Relaxed structures from a DFT study of interstitial C at the C core of the Frank partial of vacancy type in SiC (P63mc)

They can include metastable forms and reference structures, such as a clean host or a free molecule. Learned potentials proposed many of the starting structures, and made any amorphous part.

The defect in the dipole's cell (C361Si360, charge -2), relaxed in r2SCAN:
721
Lattice="15.9459 -19.0004 0.0069 16.0182 19.0004 0.1043 0 0 12.3107" pbc="T T T"
C 14.207 -6.496 0.041
Si 10.684 -5.622 0.023
Si 24.804 -8.028 0.065
C 19.487 -6.538 0.057
Si 15.991 -5.928 0.053
Si 21.244 -5.852 0.062
C 16.04 -4.06 0.078
C 21.258 -3.994 0.073
C 10.744 -3.772 0.069
Si 12.57 -3.355 0.083
Si 17.804 -3.432 0.079
C 17.872 -1.563 0.1
Si 16.136 -0.935 0.116
Si 21.353 -0.897 0.091
C 16.099 0.929 0.131
C 21.234 0.92 0.119
Si 19.52 1.544 0.114
C 8.928 2.865 0.103
C 14.277 3.403 0.127
C 19.481 3.419 0.103
Si 10.69 3.732 0.127
Si 21.251 3.964 0.096
Si 16.02 4.051 0.113
C 10.671 5.599 0.098
Si 7.11 5.77 0.065
C 16.001 5.927 0.098
Si 12.445 6.37 0.099
Si 17.768 6.565 0.092
C 7.126 7.672 0.062
C 12.466 8.252 0.086
Si 10.66 8.688 0.08
Si 15.992 9.077 0.082
C 10.667 10.569 0.067
C 12.702 -1.525 0.151
Si 10.99 -0.891 0.197
C 10.877 0.89 0.205
Si 14.365 1.541 0.157
Si 8.908 0.969 0.314
Si 4.483 -2.28 1.448
C 4.424 -0.322 1.427
Si 6.191 0.398 1.369
C 16.774 -16.744 1.501
C 18.61 -14.18 1.537
C 13.236 -14.037 1.523
Si 15.028 -13.487 1.53
C 15.046 -11.568 1.549
C 9.732 -11.11 1.529
Si 13.289 -10.83 1.543
C 7.95 -8.406 1.512
Si 11.524 -8.171 1.545
C 6.178 -5.691 1.49
Si 7.994 -5.285 1.488
C 8.04 -3.404 1.457
C 2.651 -2.892 1.465
Si 0.777 0.331 1.468
C 6.265 2.386 1.547
Si 2.644 2.897 1.502
Si 20.391 -13.479 1.564
C 20.398 -11.56 1.579
Si 18.605 -10.979 1.566
C 18.602 -9.084 1.577
C 13.275 -8.939 1.555
C 23.929 -8.738 1.602
Si 16.834 -8.45 1.572
Si 22.124 -8.291 1.592
C 16.852 -6.564 1.589
C 22.125 -6.428 1.6
C 11.538 -6.294 1.562
Si 18.618 -5.928 1.597
Si 13.353 -5.844 1.583
Si 23.873 -5.696 1.603
C 18.653 -4.06 1.614
C 13.413 -3.995 1.618
C 23.849 -3.883 1.606
Si 15.193 -3.419 1.621
Si 20.405 -3.394 1.614
Si 9.848 -3.055 1.605
Si 25.494 -2.949 1.606
C 29.12 -2.932 1.601
C 20.488 -1.541 1.629
Si 24.221 -1.066 1.602
Si 18.733 -0.93 1.637
C 30.898 -0.303 1.59
C 25.292 0.467 1.58
Si 27.187 0.526 1.595
C 27.372 2.521 1.61
Si 29.182 3.024 1.612
Si 8.003 3.322 1.634
C 22.092 3.348 1.634
Si 23.88 3.777 1.613
Si 18.637 4.048 1.641
C 8.015 5.233 1.618
C 23.932 5.636 1.617
C 13.357 5.833 1.639
C 18.634 5.928 1.631
Si 25.752 5.988 1.624
Si 9.768 6.1 1.634
Si 15.117 6.531 1.634
Si 20.416 6.492 1.626
C 9.797 7.985 1.621
Si 7.983 8.387 1.605
C 15.12 8.421 1.623
C 20.417 8.382 1.618
Si 23.994 8.702 1.621
Si 13.328 8.943 1.622
Si 18.659 9.071 1.617
C 13.323 10.843 1.61
C 18.649 10.976 1.607
Si 11.514 11.309 1.606
Si 22.207 11.397 1.608
Si 16.866 11.635 1.607
C 11.502 13.222 1.6
C 16.855 13.559 1.597
Si 13.224 14.096 1.599
Si 18.654 14.181 1.591
Si 14.978 16.759 1.587
C 15.276 -1.555 1.654
Si 13.548 -0.923 1.682
C 13.505 0.92 1.688
C 18.665 0.93 1.653
Si 11.738 1.48 1.721
Si 22.189 1.48 1.664
Si 16.939 1.56 1.662
C 11.645 3.303 1.666
C 16.882 3.438 1.651
Si 13.384 3.977 1.659
C 9.94 -1.217 1.759
C 8.745 -0.107 2.026
C 7.264 -0.571 2.574
Si 7.182 -2.52 2.903
C 14.041 -16.691 3.044
Si 15.862 -16.094 3.046
C 8.85 -5.984 3.038
Si 5.322 -4.955 3.02
C 5.353 -3.007 2.989
C 1.697 -0.318 3.003
Si 3.517 0.322 2.977
C 3.557 2.26 3.039
C 15.911 -14.167 3.066
Si 17.704 -13.543 3.078
Si 12.379 -13.304 3.064
C 17.718 -11.625 3.099
C 12.388 -11.388 3.079
Si 15.943 -10.965 3.092
Si 21.264 -10.865 3.125
Si 10.637 -10.587 3.071
C 15.942 -9.071 3.106
C 21.257 -8.982 3.127
C 10.607 -8.696 3.077
Si 14.185 -8.371 3.099
Si 19.479 -8.421 3.121
Si 24.804 -8.029 3.143
Si 8.856 -7.878 3.053
C 14.209 -6.495 3.118
C 19.489 -6.539 3.134
C 24.808 -6.162 3.142
Si 15.993 -5.928 3.13
Si 21.245 -5.852 3.139
Si 10.677 -5.598 3.096
Si 26.526 -5.248 3.145
C 21.259 -3.994 3.15
C 10.729 -3.734 3.139
Si 22.998 -3.301 3.145
C 26.497 -3.325 3.144
Si 28.164 -2.321 3.14
C 23.154 -1.416 3.145
C 28.08 -0.271 3.134
Si 29.956 0.354 3.134
Si 24.45 1.258 3.111
Si 5.358 2.975 3.072
C 24.707 3.097 3.148
C 5.36 4.918 3.103
Si 7.108 5.764 3.148
C 7.126 7.668 3.143
C 10.668 10.568 3.145
C 21.308 10.837 3.149
C 15.979 10.982 3.148
Si 14.179 11.556 3.147
Si 19.544 11.582 3.146
C 14.156 13.496 3.139
C 19.538 13.505 3.132
Si 15.937 14.19 3.135
C 15.913 16.118 3.125
Si 17.734 16.756 3.112
C 16.041 -4.06 3.154
Si 17.804 -3.431 3.155
Si 12.563 -3.348 3.159
C 17.871 -1.562 3.175
C 12.687 -1.521 3.224
Si 16.133 -0.933 3.188
Si 21.354 -0.896 3.167
C 16.09 0.931 3.198
C 21.234 0.92 3.195
Si 14.352 1.545 3.219
Si 19.521 1.544 3.189
C 8.966 2.857 3.188
Si 26.538 3.313 3.152
C 14.272 3.406 3.199
C 19.481 3.419 3.18
Si 10.714 3.736 3.203
Si 21.251 3.964 3.173
Si 16.018 4.052 3.187
C 26.605 5.245 3.162
C 10.679 5.599 3.177
C 21.273 5.837 3.165
C 16.001 5.928 3.174
Si 23.074 6.309 3.158
Si 12.45 6.372 3.177
Si 17.767 6.565 3.168
C 23.076 8.19 3.159
C 12.467 8.252 3.164
C 17.767 8.462 3.158
Si 10.661 8.687 3.158
Si 21.323 8.941 3.157
Si 15.992 9.076 3.159
Si 10.972 -0.882 3.266
C 11.02 0.907 3.322
Si 9.203 1.005 3.435
Si 6.337 0.236 4.325
Si 7.981 -5.238 4.548
C 8.006 -3.326 4.49
C 2.636 -2.9 4.547
Si 4.462 -2.304 4.521
C 4.48 -0.349 4.46
Si 0.773 0.328 4.55
C 16.771 -16.746 4.581
C 18.608 -14.182 4.616
C 13.234 -14.037 4.601
Si 15.026 -13.486 4.607
Si 20.391 -13.485 4.64
C 15.044 -11.567 4.626
C 9.731 -11.111 4.606
Si 18.605 -10.98 4.643
Si 13.287 -10.828 4.62
C 13.273 -8.937 4.632
Si 16.836 -8.451 4.649
C 7.948 -8.404 4.589
Si 11.522 -8.164 4.619
C 11.535 -6.283 4.632
C 6.174 -5.682 4.565
C 6.327 2.308 4.573
Si 2.642 2.894 4.578
C 20.397 -11.563 4.657
C 18.603 -9.084 4.654
C 23.93 -8.74 4.68
Si 22.125 -8.29 4.67
C 16.855 -6.565 4.665
C 22.126 -6.428 4.678
Si 18.62 -5.928 4.673
Si 13.353 -5.842 4.656
Si 23.874 -5.696 4.681
C 18.655 -4.06 4.689
C 13.413 -3.993 4.69
C 23.849 -3.883 4.684
Si 15.196 -3.419 4.695
Si 20.406 -3.394 4.691
Si 9.828 -3.026 4.672
Si 25.494 -2.948 4.684
C 29.119 -2.933 4.679
C 15.279 -1.556 4.727
C 20.49 -1.541 4.704
Si 24.221 -1.066 4.68
Si 18.737 -0.93 4.711
C 30.895 -0.304 4.671
C 25.29 0.467 4.658
Si 27.185 0.525 4.673
C 18.664 0.93 4.725
Si 22.187 1.479 4.741
Si 16.938 1.561 4.733
C 27.371 2.521 4.688
Si 29.18 3.023 4.69
Si 8.025 3.307 4.706
C 22.091 3.348 4.712
C 16.88 3.439 4.726
Si 23.879 3.777 4.691
Si 13.397 3.986 4.739
Si 18.636 4.048 4.718
C 8.022 5.221 4.694
C 23.932 5.635 4.695
C 13.363 5.839 4.718
C 18.634 5.928 4.708
Si 25.751 5.987 4.702
Si 9.772 6.097 4.711
Si 15.121 6.534 4.712
Si 20.416 6.492 4.703
C 9.798 7.982 4.699
Si 7.984 8.384 4.683
C 15.122 8.422 4.701
C 20.417 8.382 4.696
Si 23.993 8.703 4.699
Si 13.33 8.943 4.7
Si 18.658 9.07 4.696
C 13.323 10.843 4.688
C 18.646 10.973 4.687
Si 11.514 11.308 4.683
Si 22.208 11.403 4.686
Si 16.864 11.632 4.686
C 11.502 13.222 4.678
C 16.85 13.556 4.676
Si 13.223 14.095 4.677
Si 18.647 14.173 4.669
Si 14.977 16.758 4.667
C 9.949 -1.191 4.842
Si 13.552 -0.921 4.753
C 13.552 0.921 4.779
Si 11.816 1.499 4.83
C 11.663 3.315 4.752
C 8.762 -0.079 5.105
C 7.284 -0.562 5.691
Si 7.192 -2.514 5.989
Si 3.56 0.316 6.033
C 14.039 -16.691 6.121
Si 15.859 -16.094 6.121
C 15.908 -14.166 6.143
Si 12.379 -13.303 6.142
Si 10.636 -10.586 6.146
C 10.605 -8.693 6.15
Si 8.852 -7.867 6.125
C 8.844 -5.962 6.102
Si 5.323 -4.951 6.099
C 5.357 -3.002 6.067
C 1.72 -0.319 6.071
C 3.575 2.251 6.102
Si 5.388 2.93 6.118
Si 17.7 -13.541 6.152
C 17.715 -11.624 6.174
C 12.387 -11.387 6.156
Si 15.942 -10.965 6.169
Si 21.265 -10.863 6.198
C 15.943 -9.071 6.182
C 21.259 -8.981 6.203
Si 14.187 -8.372 6.174
Si 19.479 -8.421 6.198
Si 24.805 -8.028 6.22
C 14.212 -6.497 6.189
C 19.489 -6.538 6.212
C 24.808 -6.161 6.22
Si 15.995 -5.929 6.204
Si 21.245 -5.852 6.217
Si 10.676 -5.591 6.165
Si 26.527 -5.248 6.223
C 16.047 -4.062 6.226
C 21.259 -3.993 6.228
C 10.726 -3.725 6.202
Si 17.809 -3.432 6.23
Si 12.566 -3.348 6.229
Si 22.998 -3.3 6.223
C 26.498 -3.325 6.222
Si 28.165 -2.321 6.218
C 17.881 -1.563 6.248
C 23.153 -1.416 6.223
Si 21.353 -0.896 6.245
C 28.08 -0.271 6.213
Si 29.956 0.354 6.213
Si 24.449 1.258 6.19
C 24.706 3.097 6.226
Si 26.537 3.313 6.229
C 5.371 4.895 6.163
C 26.605 5.245 6.24
Si 7.112 5.753 6.221
C 21.272 5.836 6.243
Si 23.073 6.308 6.235
Si 17.769 6.566 6.247
C 7.126 7.662 6.219
C 23.074 8.189 6.235
C 12.468 8.253 6.242
C 17.768 8.462 6.237
Si 10.661 8.686 6.236
Si 21.323 8.942 6.234
Si 15.993 9.077 6.238
C 10.668 10.567 6.223
C 21.309 10.839 6.226
C 15.979 10.982 6.227
Si 14.179 11.556 6.226
Si 19.545 11.582 6.223
C 14.156 13.496 6.217
C 19.539 13.506 6.21
Si 15.937 14.19 6.214
C 15.914 16.119 6.205
Si 17.735 16.755 6.192
C 12.701 -1.521 6.296
Si 10.99 -0.878 6.341
Si 16.148 -0.934 6.258
C 16.111 0.93 6.278
C 21.231 0.92 6.273
Si 14.384 1.548 6.303
Si 19.517 1.543 6.267
C 8.978 2.858 6.271
C 14.281 3.408 6.28
C 19.479 3.419 6.257
Si 10.725 3.741 6.286
Si 21.25 3.963 6.251
Si 16.024 4.054 6.267
C 10.682 5.601 6.257
C 16.003 5.93 6.253
Si 12.454 6.374 6.255
C 11.046 0.911 6.401
Si 9.232 1.017 6.525
Si 6.347 0.252 7.412
C 4.496 -0.344 7.539
C 6.178 -5.679 7.643
Si 7.986 -5.238 7.626
C 8.018 -3.323 7.572
C 2.645 -2.896 7.627
Si 4.474 -2.298 7.601
Si 0.787 0.33 7.621
C 6.328 2.318 7.65
Si 2.644 2.896 7.642
C 16.775 -16.744 7.652
C 18.608 -14.18 7.684
C 13.235 -14.037 7.678
Si 15.027 -13.486 7.685
Si 20.387 -13.473 7.695
C 15.045 -11.567 7.704
C 20.394 -11.556 7.722
C 9.732 -11.11 7.683
Si 18.603 -10.976 7.716
Si 13.288 -10.829 7.698
C 18.601 -9.082 7.731
C 13.276 -8.939 7.708
C 7.948 -8.406 7.66
Si 16.834 -8.45 7.727
Si 22.125 -8.29 7.747
Si 11.525 -8.171 7.689
C 16.852 -6.564 7.744
C 11.543 -6.296 7.693
Si 13.358 -5.848 7.726
Si 9.844 -3.039 7.743
C 30.903 -0.303 7.746
C 25.29 0.467 7.736
Si 18.651 14.177 7.748
Si 14.981 16.76 7.745
C 23.93 -8.738 7.756
C 22.125 -6.427 7.756
Si 18.618 -5.927 7.752
Si 23.873 -5.696 7.759
C 18.653 -4.06 7.768
C 13.426 -4.002 7.753
C 23.849 -3.883 7.762
Si 15.205 -3.422 7.766
Si 20.405 -3.394 7.769
Si 25.494 -2.948 7.762
C 29.121 -2.931 7.758
C 15.306 -1.56 7.793
C 20.489 -1.541 7.784
Si 24.22 -1.065 7.758
Si 13.591 -0.924 7.813
Si 18.735 -0.931 7.791
Si 27.185 0.526 7.751
C 18.666 0.929 7.808
Si 22.186 1.479 7.818
Si 16.941 1.559 7.819
C 27.371 2.521 7.765
Si 29.181 3.024 7.767
Si 8.026 3.3 7.787
C 11.669 3.315 7.836
C 22.09 3.348 7.79
C 16.881 3.438 7.807
Si 23.879 3.777 7.769
Si 13.402 3.987 7.82
Si 18.637 4.047 7.797
C 8.024 5.216 7.774
C 23.932 5.636 7.772
C 13.365 5.839 7.797
C 18.634 5.928 7.787
Si 25.751 5.988 7.779
Si 9.773 6.097 7.79
Si 15.122 6.535 7.791
Si 20.416 6.492 7.781
C 9.797 7.983 7.777
Si 7.984 8.388 7.757
C 15.123 8.423 7.779
C 20.417 8.382 7.774
Si 23.993 8.702 7.773
Si 13.33 8.944 7.779
Si 18.658 9.071 7.774
C 13.323 10.844 7.767
C 18.648 10.975 7.765
Si 11.515 11.309 7.761
Si 22.21 11.404 7.763
Si 16.865 11.634 7.764
C 11.503 13.223 7.756
C 16.853 13.558 7.754
Si 13.225 14.096 7.756
C 9.976 -1.203 7.911
C 13.574 0.919 7.852
Si 11.844 1.501 7.905
C 8.788 -0.098 8.181
C 7.316 -0.539 8.768
C 5.378 -2.991 9.15
Si 7.217 -2.509 9.082
C 1.728 -0.312 9.148
Si 3.565 0.331 9.107
C 14.043 -16.69 9.198
Si 15.865 -16.093 9.197
C 15.912 -14.166 9.22
Si 17.706 -13.542 9.228
Si 12.38 -13.303 9.22
C 12.389 -11.388 9.234
Si 15.943 -10.965 9.246
Si 10.639 -10.588 9.224
C 10.611 -8.697 9.226
Si 8.858 -7.883 9.195
C 8.859 -5.993 9.165
Si 10.691 -5.625 9.226
Si 5.333 -4.947 9.179
C 10.765 -3.777 9.246
C 3.567 2.269 9.169
Si 5.351 3.011 9.159
C 5.355 4.943 9.217
C 17.719 -11.624 9.251
Si 21.262 -10.862 9.272
C 15.942 -9.071 9.26
C 21.256 -8.98 9.281
Si 14.185 -8.372 9.253
Si 19.477 -8.42 9.276
Si 24.804 -8.027 9.298
C 14.208 -6.495 9.27
C 19.487 -6.537 9.29
C 24.808 -6.161 9.298
Si 15.992 -5.928 9.284
Si 21.244 -5.852 9.295
Si 26.526 -5.247 9.301
C 16.041 -4.06 9.308
C 21.258 -3.994 9.306
Si 12.593 -3.366 9.294
Si 17.805 -3.432 9.311
Si 22.997 -3.3 9.301
C 26.498 -3.324 9.3
Si 28.165 -2.32 9.296
C 17.876 -1.563 9.331
C 12.773 -1.543 9.345
C 23.153 -1.416 9.302
Si 16.14 -0.936 9.345
Si 21.352 -0.897 9.324
C 28.082 -0.27 9.289
Si 29.96 0.355 9.288
Si 24.45 1.259 9.267
Si 19.519 1.543 9.347
C 24.706 3.097 9.303
Si 26.538 3.314 9.307
C 19.48 3.418 9.336
Si 21.25 3.963 9.329
Si 16.022 4.052 9.348
C 26.605 5.245 9.317
C 10.679 5.598 9.335
Si 7.106 5.774 9.288
C 21.273 5.837 9.321
C 16.002 5.928 9.332
Si 23.074 6.309 9.313
Si 12.452 6.372 9.334
Si 17.769 6.565 9.326
C 7.125 7.674 9.291
C 23.076 8.19 9.312
C 12.467 8.252 9.32
C 17.768 8.462 9.315
Si 10.661 8.689 9.313
Si 21.324 8.942 9.311
Si 15.993 9.078 9.316
C 10.668 10.569 9.3
C 21.31 10.839 9.303
C 15.98 10.984 9.306
Si 14.18 11.557 9.304
Si 19.548 11.586 9.301
C 14.159 13.498 9.296
C 19.546 13.512 9.289
Si 15.941 14.194 9.292
C 15.922 16.123 9.284
Si 17.747 16.762 9.272
Si 11.094 -0.906 9.36
C 16.104 0.928 9.366
C 21.233 0.92 9.352
Si 14.372 1.543 9.394
C 8.973 2.835 9.364
C 14.278 3.404 9.363
Si 10.726 3.736 9.37
C 11.084 0.887 9.459
Si 9.293 0.99 9.586
Si 6.263 0.556 10.542
C 8.083 -3.415 10.622
C 4.504 -0.3 10.628
C 16.778 -16.743 10.731
C 7.952 -8.406 10.739
C 6.186 -5.687 10.719
Si 8.007 -5.288 10.687
C 2.667 -2.879 10.708
Si 4.511 -2.268 10.681
Si 0.785 0.332 10.697
C 6.255 2.49 10.687
Si 2.648 2.899 10.723
C 18.612 -14.179 10.765
C 13.236 -14.037 10.756
Si 15.029 -13.486 10.762
Si 20.392 -13.478 10.782
C 15.047 -11.568 10.781
C 20.398 -11.559 10.807
C 9.733 -11.11 10.761
Si 18.605 -10.978 10.796
Si 13.289 -10.83 10.776
C 18.601 -9.083 10.81
C 13.276 -8.939 10.787
C 23.929 -8.737 10.834
Si 16.834 -8.45 10.805
Si 22.123 -8.29 10.825
Si 11.524 -8.171 10.773
C 16.851 -6.564 10.822
C 22.124 -6.428 10.833
C 11.537 -6.293 10.784
Si 18.617 -5.927 10.83
Si 13.353 -5.846 10.812
Si 23.873 -5.696 10.836
C 18.652 -4.06 10.847
C 13.415 -3.997 10.847
C 23.849 -3.883 10.839
Si 20.404 -3.394 10.848
Si 9.922 -3.153 10.797
Si 25.494 -2.948 10.839
C 29.121 -2.931 10.834
Si 24.221 -1.065 10.836
C 30.903 -0.302 10.822
C 25.291 0.467 10.813
Si 27.187 0.526 10.828
C 27.373 2.521 10.843
Si 29.183 3.024 10.844
Si 23.879 3.778 10.846
C 8.017 5.247 10.838
Si 7.983 8.389 10.835
C 13.323 10.844 10.844
C 18.65 10.978 10.843
Si 11.514 11.309 10.839
Si 22.21 11.399 10.841
Si 16.868 11.637 10.842
C 11.503 13.223 10.833
C 16.86 13.564 10.832
Si 13.225 14.097 10.833
Si 18.661 14.188 10.825
Si 14.981 16.761 10.821
Si 15.197 -3.421 10.853
C 15.287 -1.558 10.888
C 20.488 -1.541 10.863
C 10.19 -1.356 10.889
Si 13.562 -0.928 10.915
Si 18.734 -0.931 10.872
C 13.54 0.914 10.947
C 18.666 0.929 10.888
Si 22.188 1.479 10.896
Si 16.941 1.559 10.9
Si 8.005 3.35 10.857
C 11.657 3.304 10.917
C 22.091 3.348 10.867
C 16.882 3.437 10.886
Si 13.392 3.98 10.9
Si 18.637 4.047 10.875
C 23.932 5.636 10.85
C 13.36 5.835 10.875
C 18.634 5.928 10.865
Si 25.752 5.988 10.857
Si 9.769 6.106 10.865
Si 15.119 6.532 10.869
Si 20.416 6.492 10.859
C 9.797 7.988 10.852
C 15.121 8.421 10.857
C 20.417 8.382 10.851
Si 23.994 8.701 10.852
Si 13.329 8.943 10.856
Si 18.659 9.072 10.852
C 9.007 -0.513 11.026
Si 11.79 1.483 11.008
C 7.909 -0.9 11.774
C 7.127 0.288 12.119
C 5.428 -2.962 12.223
Si 7.338 -2.681 12.168
C 1.713 -0.312 12.226
Si 3.541 0.337 12.202
C 14.043 -16.69 12.275
Si 15.865 -16.093 12.276
C 15.913 -14.166 12.298
Si 17.707 -13.542 12.309
Si 12.381 -13.304 12.297
C 17.719 -11.624 12.33
C 12.39 -11.389 12.312
Si 15.944 -10.965 12.325
Si 10.639 -10.588 12.303
C 15.942 -9.071 12.339
C 10.611 -8.697 12.309
Si 14.185 -8.372 12.332
Si 8.857 -7.883 12.281
C 8.852 -5.99 12.262
Si 5.345 -4.947 12.253
Si 24.451 1.259 12.345
C 3.565 2.27 12.262
Si 5.356 2.997 12.291
C 5.362 4.93 12.326
Si 17.743 16.762 12.346
Si 21.263 -10.864 12.355
C 21.256 -8.981 12.359
Si 19.477 -8.421 12.354
C 24.807 -6.161 12.375
Si 26.526 -5.248 12.378
Si 22.997 -3.301 12.379
C 26.498 -3.325 12.377
Si 28.165 -2.321 12.373
C 23.153 -1.416 12.379
C 28.082 -0.271 12.367
Si 29.959 0.355 12.365
C 24.707 3.098 12.381
Si 26.539 3.314 12.384
C 26.606 5.245 12.395
C 21.273 5.837 12.398
Si 23.074 6.309 12.391
C 23.077 8.19 12.391
C 17.767 8.462 12.392
Si 21.323 8.94 12.389
C 21.31 10.836 12.38
C 15.98 10.983 12.381
Si 14.18 11.557 12.38
Si 19.551 11.587 12.378
C 14.158 13.498 12.372
C 19.554 13.519 12.366
Si 15.94 14.194 12.369
C 15.919 16.122 12.359
